Simulation summary

## diamond-cubic germanium, P_{Ge}-O_{i}, at the measured lattice, charge +1, Cs symmetry, local vibrational mode: the 3rd highest of 4
r2SCAN meta-GGA results
proportion of the vibrational mode's kinetic energy localised on the phosphorus of the defect: 0.81
kinetic energy distribution (KED) fraction for one germanium atom 2.38 Å from the defect's phosphorus: 0.10
greater of the fractional contributions to the mode kinetic energy from the 2 Ge neighbours 2.39 Å away from the P of the defect: 0.03
squared amplitude of the normalised mass-weighted eigenvector on a Ge atom 2.39 Å from the defect P, smaller of 2 such values: 0.03
angle of the mode eigenvector to a ⟨111⟩ axis at the defect's phosphorus atom: 5 °

## Ru substituting for Ti at the coincidence interface of C54 TiSi2(001) with Ru(0001), interfacial solute concentration 1 atom per 0.79 nm², surface meshes matched 1:3, azimuthal rotation 29.9°, epitaxial strains in Ru of 2% and 1.4%, Miller indices for a < b < c
RPBE results
remark: the same calculation in r2SCAN missed its lab check; an idealized interface, with no sites tried inside the Ru; the conductor would break within itself first
solute-induced change in the work of separation per solute atom in the Rice-Wang model, solute on the TiSi2 side after fracture (negative = embrittling): -0.26 eV

## non-crystalline In-Ga oxide of metal composition In:Ga = 1:1, O atom (bonded to 1 In and 2 Ga at 1.86 to 2.03 Å), defect-free, melt-quenched sample 8
r²SCAN with semicore states results
remark: such values missed their lab check; a learned potential made the glass
¹⁷O quadrupolar coupling constant C_Q: 4.20 MHz

## V_O near the HfSiO4/Si(001) interface, 4.0 Å into the amorphous HfSiO4 from interface 1, the upper (001) face of Si against HfSiO4, at a site bonded to 2 Hf + 1 Si, Fermi level at the VBM of Si, against O2 molecules
HSE06 hybrid DFT results
remark: one site in one model; includes a wider rearrangement of the stack; a nearby site is lower; a lower state of another sort isn't counted; the defect moves or rebonds away from this site; not converged with the cell's size; a lower structure may be missing; not checked against measurements
formation energy (q = +2): 4.31 eV

## inward diffusion of N at the ferromagnetic Ni(111) surface, nitrogen at 2.1 atoms per nm², moving from its lowest energy minimum at depths up to 2.15 Å to its lowest at depths of 2.15 to 4.3 Å
rev-vdW-DF2 results
remark: this method missed its lab check
ZPE-uncorrected overall barrier: 2.03 eV
zero-point energy (ZPE) contribution to the activation barrier: -0.01 eV
frequency factor at 300 °C: 6.7e+12 s⁻¹

## bare In0.5Ga0.5As(110), Si atom (in Cl3Si; bonded to 3 Cl, and to As of the surface) of reacted SiCl4 (split into Cl3Si (on As) and Cl (on Ga)), coverage 0.69 per nm²
r²SCAN+rVV10 results
remark: the alloy is an ordered stand-in; other products may be lower
min. Si-Cl bond distance: 2.03 Å
distance from Si to its farthest bonded Cl neighbor: 2.08 Å
Si–As bond length to the surface: 2.31 Å
vertical position with respect to the top non-H surface atom prior to adsorption: 1.3 Å

## non-crystalline In-Zn oxide of metal composition In:Zn = 5:1, O atom (neighbours In at 2.02 Å (which has 5 O), In at 2.09 Å (5 O), In at 2.10 Å (3 O); 2.88 Å from the defect) at an O vacancy (charge 0; the missing O was bonded to 1 In and 2 Zn; nearest metals In at 1.7 Å, Zn at 1.7 Å, Zn at 2.6 Å, In at 3.5 Å and In at 3.6 Å), convolved with a 1 eV broadening function, energies calibrated on the observed peak of ZnO
LAK with a full core hole on r²SCAN geometries results
remark: such values missed their lab check; a learned potential made the glass
oxygen K-edge XAS onset (0.25 Mb cross-section threshold): 531.14 eV
intensity-weighted mean energy of the O K-edge absorption (528–548 eV): 538.25 eV
energy position of peak 1 of 4 in the O K-edge X-ray absorption near-edge structure: 533.9 eV
E_peak (O K-edge XAS, 2nd of 4 peaks): 537.9 eV
E_peak (O K-edge absorption, peak 3 of 4): 540.6 eV
4th peak energy in O K-XANES (of 4 peaks): 546.8 eV

## perovskite SrTiO3 with 4 Pb for Sr in 8 formula units, one quasi-random cell, stress-free
HSE06 on r²SCAN+rVV10 geometries results
remark: not checked against measurements
ΔE_f w.r.t. 0.5 SrTiO3 + 0.5 PbTiO3 (both perovskite): 33.9 meV per formula unit

## a Si dangling bond (backed by two Ge and one Si) near the interface of HfO2/SiO2 on Si0.75Ge0.25(001) strained to Si, 0.6 Å into the Si0.75Ge0.25 from interface 4, the lower (001) face of Si0.75Ge0.25 against SiO2, total charge 0, reaction: Si-F → bare Si + F in a nearby bond
r2SCAN meta-GGA results
remark: one path at one site in one model; not checked against measurements
energy difference between final and initial states, E_f − E_i: 1.73 eV

## amorphous In-Ga-Zn oxide (In:Ga:Zn = 1:4:1), O atom (bonded to 1 In, 1 Ga and 2 Zn at 1.82 to 2.24 Å), defect-free, quenched sample 6
r²SCAN with semicore states results
remark: such values missed their lab check; a learned potential made the glass
¹⁷O quadrupolar coupling constant C_Q: -2.03 MHz

## bixbyite indium oxide, Cr_{In} defect, indium site of point symmetry C2, charge-neutral, total spin moment 3 μ_B per defect
r2SCAN meta-GGA results
Cr displacement from the ideal lattice site: 0.03 Å

## hexagonal lanthanum oxide [P-3m1], vanadium-for-lanthanum substitution, charge +1, spin 1/2, about Cs symmetry, nucleus: La with 7 O at 2.32 to 2.73 Å, 3.39 Å from the atom with the most spin
HSE06 hybrid DFT results
remark: hardly checked against measurements for such a metal; the isotropic part lacks core polarization
lanthanum-139 principal hyperfine constant closest to zero: 39.5 MHz
middle eigenvalue of the ¹³⁹La hyperfine interaction tensor (ordered by absolute value): 41.4 MHz
largest-magnitude principal value of the ¹³⁹La hyperfine tensor: 46.9 MHz

## molybdenite (molybdenum disulfide) [P6_3/mmc], Cl_{S}-N_{S}, 2H polytype, at the measured lattice, charge 0, C3v symmetry, local vibrational mode: the 3rd highest of 3, mostly of atoms other than the defect's N, in a phonon gap
HSE06 hybrid DFT results
remark: its lab check passed, but had no case like this
harm. freq.: 263 cm⁻¹

## addition of H2O to aqueous [Sb(C6H6O7)(OH)] with loss of H⁺ to form [Sb(C6H4O7)(H2O)2]⁻, ligand, in any protonation state: citrate
LC-ωPBE-D3(BJ)/SMD//B3LYP-D4 with no outer waters and a literature proton hydration energy results
remark: the same calculation in ωB97M-V/SMD missed its lab check; the method's mean absolute error on like measurements is 4.1 log units
pKa (25 °C): 8.4

## a-ZrO2 on a-Al2O3, O vacancy (charge +1; spin moment 1 μB; 0.1 Å into the amorphous Al2O3 from the interface; nearest its centre are O at 0.3 Å, Al at 1.8 Å and Zr at 2.1 Å) in a stack
PBEsol on HSE06 geometries results
remark: atoms' shifts narrowly missed their lab check; one small model of the interface; atoms move off their sites; the defect has rebonded away from its first site
defect-induced initial-state ΔE_B(O 1s) for one atom at a distance of 0.3 Å from the defect center: 0.88 eV
defect-induced initial-state ΔE_B(Al 2p) for one atom at a distance of 1.8 Å from the defect center: 0.41 eV
defect-induced initial-state ΔE_B(Zr 3d) for one atom at a distance of 2.1 Å from the defect center: -0.07 eV
defect-induced initial-state ΔE_B(Zr 3d) for one atom at a distance of 2.2 Å from the defect center: 0.25 eV
defect-induced initial-state ΔE_B(O 1s) for one atom at a distance of 2.6 Å from the defect center: 0.41 eV
defect-induced initial-state ΔE_B(O 1s) for one atom at a distance of 2.8 Å from the defect center: 0.53 eV

## sulfur diffusion along the Σ11 (113)[1-10] symmetric tilt grain boundary in face-centered cubic gold
r2SCAN meta-GGA results
remark: this method missed its lab check
substitutional sulfur energy relative to the most stable sulfur state there: 0.00 eV
E(S_Au + V_Au pair) − E(most stable S state there): 0.04 eV
energy of interstitial or interstitialcy S above the most favourable S configuration there: 0.58 eV